Computed values

MgRhZn2 (P4/mmm); r2SCAN; distance between the nearest magnesium and rhodium atoms: 2.71 Å; smallest zinc–zinc separation d_min: 2.71 Å
Mg3Pd3Ga (R-3m); r2SCAN; optical absorption per unit volume of a small spherical particle in water between 400 and 700 nm: 33 μm²/μm³; optical absorption per unit volume of a small spherical particle in water between 700 and 1350 nm: 2.9 μm²/μm³